With r2SCAN, we obtain for a Hf(Zr) center in Al6Sc2Zr in No. 191 (1 in 6) a DOS near E_F (about ±0.4 eV) of 0.344 states/eV per atom.
With HSE06, we obtain for a neutral Zn vacancy in Ca4Cu3Zn in Pmm2 (32-atom cell) a DOS near E_F (about ±0.4 eV) of 0.509 states/eV per atom.
With r2SCAN, we obtain for C6Hf2Nb3Ta in No. 164 a DOS near E_F (about ±0.4 eV) of 0.294 states/eV per atom.
With PBEsol, we obtain for Bi substituting for Te (5-fold site) in FeCr2Te4 in C2/m (1 in 16) (remark: doubtful) a DOS near E_F (about ±0.4 eV) of 0.699 states/eV per atom, a DOS spin polarization near E_F of 16.87 %, a net spin magnetic moment per cell of 22.26 μB and a highest spin moment of any atom of 2.944 μB.